Simulation summary

formula	space group	theory	formation energy from the elements [eV/atom]
Li2Mn4Au3	Aem2	r2SCAN meta-GGA	-0.35
LiScZrO4	Pmc21	r2SCAN meta-GGA	-3.42